otherwise H-saturated Ge(110) surface, gain peak (mostly the Si-H stretch of SiH2 bonded to C and Ge) in the infrared difference spectrum (after less before, reacting groups only, field normal to the surface, 20 cm-1 line width) of the step SiH3CH3(g) → SiH2CH3* + H* (at two bonded surface atoms (bare Ge and bare Ge)), cell area 1.4 nm² by r2SCAN+rVV10 (remark: not checked against measurements; the product may have lower forms) -> height-matched single-line IR intensity gained per simulation cell 3.9 km/mol
(NH$_2$ + H)/AlN(10-10) at full coverage (one NH$_2$ atop each surface Al, one H atop each surface N), gain peak (mostly the symmetric C-H stretch of CH3 bonded to Si) in the infrared difference spectrum (after less before, reacting groups only, field normal to the surface, 20 cm-1 line width) of the step N-H* + SiMe3(NMe2) → N-SiMe3* + HNMe2, cell area 0.9 nm² by r2SCAN+rVV10 (remark: not checked against measurements; the product may have lower forms) -> height-matched single-line IR intensity gained per simulation cell 2.9 km/mol
bare α-Al2O3(0001), gain peak (mostly the rock of CH3 bonded to N; the 2nd highest in wavenumber of 4 such) in the infrared difference spectrum (after less before, reacting groups only, field normal to the surface, 20 cm-1 line width) of the step SiMe2(NMe2)2 → SiMe2(NMe2)* + NMe2*, 1.4 nm² cell by r2SCAN+rVV10 (remark: not checked against measurements; other bonds also changed, which the equation doesn't show; the product may have lower forms) -> height-matched single-line IR intensity gained per simulation cell 1.7 km/mol
clean Si(111)-(2×2) adatom surface, gain peak (mostly the umbrella of CH3 bonded to Si) in the infrared difference spectrum (after less before, reacting groups only, field normal to the surface, 20 cm-1 line width) of the step SiH3CH3(g) → SiH2CH3* + H* (at an adatom and the nearest rest atom (bare Si and bare Si)), cell area 1.5 nm² by r2SCAN+rVV10 (remark: not checked against measurements; the product may have lower forms) -> height-matched single-line IR intensity gained per simulation cell 1.8 km/mol
α-cristobalite SiO2(101) with 4.9 single silanols per nm², gain peak (mostly the antisymmetric C-H stretch of CH3 bonded to Ga) in the infrared difference spectrum (after less before, reacting groups only, field normal to the surface, 20 cm-1 line width) of the step Hf-O-H* + GaMe3 → Hf-O-GaMe2* + CH4 (earlier: HfCl4 binds at O-H and loses Cl as HCl, then H2O replaces the grafted group's Cl with OH, releasing HCl (three times)), 1.6 nm² cell by r2SCAN+rVV10 (remark: not checked against measurements; the product may have lower forms) -> height-matched single-line IR intensity gained per simulation cell 8.6 km/mol
clean W(110), gain peak (mostly the symmetric C-H stretch of CH3 bonded to C) in the infrared difference spectrum (after less before, reacting groups only, field normal to the surface, 20 cm-1 line width) of the step EtSH → SEt* + H* (EtSH dissociates at a bond to H), cell area 1.1 nm² by r2SCAN+rVV10 (remark: not checked against measurements; the product may have lower forms) -> height-matched single-line IR intensity gained per simulation cell 4.2 km/mol
amorphous InGaZnO4 with 6.9 OH per nm², gain peak (mostly the O-H stretch of hydrogen-bonded OH bonded to In and Zr) in the infrared difference spectrum (after less before, reacting groups only, field normal to the surface, 20 cm-1 line width) of the step O-ZrCl3* + H2O → O-ZrCl2(OH)* + HCl (earlier: ZrCl4 binds at O-H and loses Cl as HCl), 1.2 nm² cell by r2SCAN+rVV10 (remark: not checked against measurements; one small patch, and a learned potential made the glass; other bonds also changed, which the equation doesn't show; the product may have lower forms) -> height-matched single-line IR intensity gained per simulation cell 290 km/mol
(NH$_2$ + H)/GaN(10-10) at full coverage (one NH$_2$ atop each surface Ga, one H atop each surface N), gain peak (mostly the antisymmetric N-H stretch of hydrogen-bonded NH2 bonded to Ga) in the infrared difference spectrum (after less before, reacting groups only, field normal to the surface, 20 cm-1 line width) of the step N-H* + SiMe3(NMe2) → N-SiMe3* + HNMe2, cell area 1.0 nm² by r2SCAN+rVV10 (remark: not checked against measurements; the product may have lower forms) -> height-matched single-line IR intensity gained per simulation cell 3.4 km/mol
zinc-blende ZnS(110), with one H2S for each top Zn, a third of them split into SH and H, gain peak (mostly the symmetric S-H stretch of hydrogen-bonded SH2 bonded to Zn) in the infrared difference spectrum (after less before, reacting groups only, field normal to the surface, 20 cm-1 line width) of the step S-H* + MoO2Cl2 → S-MoO2Cl* + HCl, 1.2 nm² cell by r2SCAN+rVV10 (remark: not checked against measurements; the product may have lower forms) -> height-matched single-line IR intensity gained per simulation cell 1.3 km/mol
clean Ru(0001), gain peak (mostly the umbrella of CH3 bonded to Si; the higher in wavenumber of 2 such) in the infrared difference spectrum (after less before, reacting groups only, field normal to the surface, 20 cm-1 line width) of the step SiMe3* → SiMe2* + Me* (earlier: SiMe3(NMe2) dissociates at its bond to NMe2), cell area 1.0 nm² by r2SCAN+rVV10 (remark: not checked against measurements; the product may have lower forms) -> height-matched single-line IR intensity gained per simulation cell 3.2 km/mol
pristine β-Ga$_2$O$_3$(010), gain peak (mostly the symmetric C-H stretch of CH3 bonded to N) in the infrared difference spectrum (after less before, reacting groups only, field normal to the surface, 20 cm-1 line width) of the step SiMe3(NMe2) → SiMe3* + NMe2*, cell area 1.4 nm² by r2SCAN+rVV10 (remark: not checked against measurements; the product may have lower forms) -> height-matched single-line IR intensity gained per simulation cell 51 km/mol
bare Ir(111), gain peak (mostly the C-H stretch of CH bonded to two C, Ir and Ru) in the infrared difference spectrum (after less before, reacting groups only, field normal to the surface, 20 cm-1 line width) of the step Ru(EtCp)2 → C14H17Ru* + H* (Ru(EtCp)2 dissociates at a C-H bond of an ethyl's CH3), 1.0 nm² cell by r2SCAN+rVV10 (remark: not checked against measurements; the product may have lower forms) -> height-matched single-line IR intensity gained per simulation cell 4.2 km/mol